Computed values

Formula  Space group  Case  Functional  Remark  Result
Cu₂Sn₂As₂PSb  P1  -  PET-OMat-S (machine-learned potential)  -  ΔE_f 0.00 eV atom⁻¹
half-Heusler TiRhSb  F-43m  (110) surface, 10.7 Å film  DFT (LDA)  doubtful: the gap is so narrow that the bands may be crossed or inverted  calculated lowest direct bandgap 0.093 eV
SrTa₄O₁₁  P6₃22  niobium at the tantalum position (site 2 of 2), 1 out of 8  r2SCAN+D3(BJ)-ATM  doubtful: it includes the strain energy of another functional's geometry  energy of substitution 0.78 eV
MnPd₁₄Ga  P4/mmm  -  HLE17  -  electronic density of states near the Fermi level (within about 0.4 eV) 0.986 states/eV per atom; electron spin polarization in an energy window around E_F -11.08 %; maximum spin magnetic moment on a single atom 4.379 Bohr magnetons
Mg₄Ag₃Sn(11-20) slab  R-3m  4.7 Å thick film  DFT (LDA)  -  WF 3.80 eV
Rh₄Cu₅  I4/mmm  -  AM05  -  electronic density of states near the Fermi level (within about 0.4 eV) 1.115 states/eV per atom
Sc₇NiCl₁₂  R-3  zirconium at the scandium position (next to 6 Cl), 1 out of 14  DFT-r2SCAN  doubtful: the result may have an error that comes from the set-up or the analysis  calculated width of the largest electronic gap close to E_F 0.331 eV
ScHf₂ZrN₄  P2/m  -  DFT-PBEsol  -  electronic density of states near the Fermi level (within about 0.4 eV) 0.284 states/eV per atom
Y2C3N6  C2/m  Be substituting for C (site 2 of 2), 1 in 9  r2SCAN+rVV10  doubtful  total magnetic moment per cell 2 Bohr magnetons; maximum spin magnetic moment on a single atom 0.715 Bohr magnetons
NaAgTeI₆  R3  -  r2SCAN+D3(BJ)  -  V/N 37.1 Å³/atom
Co₃GaAl₃  R-3m  lead at the gallium position, 1 out of 4  DFT-r2SCAN  -  electronic density of states near the Fermi level (within about 0.4 eV) 0.400 states/eV per atom; electron spin polarization in an energy window around E_F 19.98 %; total magnetic moment per cell 4.737 Bohr magnetons; maximum spin magnetic moment on a single atom 0.597 Bohr magnetons
Pb4SeTe3  R-3m  Sb substituting for Te (site 3 of 3), 16.7% Sb  DFT-r2SCAN  -  a 4.512 angstrom; unit cell dimension c 89.75 angstrom; average bond length at the dopant site (6 nearest neighbors) 3.138 angstrom; change in cell volume per atom -1.401 %
W₂TiMoTe₈  P-6m2  neutral interstitial oxygen atom, 36 atoms per supercell  rVV10  -  electronic density of states near the Fermi level (within about 0.4 eV) 0.331 states/eV per atom
ZrV₄IrGa₂  I4/mmm  -  DFT-HSE06  -  calculated band gap 0.00 eV
NbW₅Mo₄  P4/mmm  -  HISS  -  calculated band gap 0.00 eV
U₂CuAuSn₂  P-6m2  -  DFT-PBEsol  -  a 4.917 angstrom; unit cell dimension c 5.775 angstrom
MoPt₃(110) slab  Pmmm  6.8 Å thick film  MS-B86bl  doubtful: it includes the strain energy of another functional's geometry  surface energy 1.99 J/m²
Cd₃HgS₃Se(010) slab  Cm  4.2 Å thick film  HSEsol  -  calculated lowest direct bandgap 2.932 eV
IrGe₄  P3₁21  calcium at the iridium position, 1 out of 6  SCAN  -  electronic density of states near the Fermi level (within about 0.4 eV) 0.304 states/eV per atom
Cd₅ZnSe₆(10-10) slab  P31m  6.4 Å thick film  DFT-HSE06  -  calculated lowest direct bandgap 2.639 eV
YAgS2  P-421m  -  SevenNet-0 (machine-learned potential)  -  ΔE_f -1.34 eV atom⁻¹
MnFe₅Pd₂  Cmmm  -  DFT-PBEsol  -  electronic density of states near the Fermi level (within about 0.4 eV) 0.946 states/eV per atom; electron spin polarization in an energy window around E_F -35.82 %; maximum spin magnetic moment on a single atom 3.385 Bohr magnetons
Nb2IrSi2  P4/mbm  (100) surface, 9.2 Å film  r2SCAN+SOC  -  electronic density of states near the Fermi level (within about 0.2 eV) 0.574 states/eV per atom
In4Ga3Te6Se  P-1  neutral In interstitial, 28-atom cell, from the pure elements  OFR2  doubtful: it includes the strain energy of another functional's geometry  E_f 0.60 eV
Ni₂Si(111) slab  Fm-3m  6.1 Å thick film  DFT (LDA)  doubtful: it includes the strain energy of another functional's geometry  surface energy 1.67 J/m²
Zr2Pt2Ga  C2/c  -  PET-MAD-S 1.6 (machine-learned potential)  -  ΔE_f -1.04 eV atom⁻¹
TaTiNb2Zn12  I4/mmm  -  DFT-r2SCAN  -  ΔE_f -0.18 eV atom⁻¹
Ir₆SnGe₂B₆  Fmmm  -  optPBE-vdW  doubtful: it includes the strain energy of another functional's geometry  ΔE_f -0.05 eV atom⁻¹
MnIn₂S₂Se₂  Cm  copper at the manganese position, 1 out of 4  DFT-PBEsol  -  energy of substitution 0.84 eV
ScInN₂(11-20) slab  P3m1  7.1 Å thick film  DFT-HSE06  -  calculated lowest direct bandgap 2.088 eV
Mo₂S₂SeTe  P3m1  -  r2SCAN+D3(BJ)  -  a 3.289 angstrom; unit cell dimension c 12.88 angstrom
InTe  R-3m  nanosheet, 3 layers thick  DFT (LDA)  -  direction-averaged hole mass m_h (harmonic mean) 1.461 m0